DFT results

We ran r²SCAN on KGaO2 in Pna21 and found that its r2SCAN-calculated ε_inf is 2.93.

When CaSbSe2I in C2/m is calculated with r²SCAN, the r2SCAN-calculated ε_inf is 7.09.